formula  case  theory  remark  E$_{a}$,app (from the gas-phase reactant) [eV]
CH$_{3}$CH$_{2}$I* → CH$_{2}$CH$_{2}$I* + H*, Ru(0001), 3.1 Me-amd nm⁻² precoverage  1.59 nm² cell, Me-amd: N,N'-dimethylacetamidinate  optB88-vdW//rev-vdW-DF2  the same calculation in rev-vdW-DF2 missed its lab check on clean surfaces' barriers; any barrier to entering the layer is left out; only an estimate, as no saddle converged; a reactant or product has no intact minimum; further bonds break past the saddle  0.26